DFT results

Crystal & Symmetry & Case & Method & Remark & Result \\
\hline
MgBePo2 & P-4m2, no. 115 & - & PBEsol & doubtful: the cell and its end members may not have kept one structure & BePo–MgPo mixing energy (F-43m endmembers as reference) 55.00 meV per atom \\
Ge3SiC4 & Cm & Sn substituting for C (site 3 of 3), 1 in 16 & MS2 & doubtful: it includes the strain energy of another functional's geometry & energy of substitution 2.72 eV \\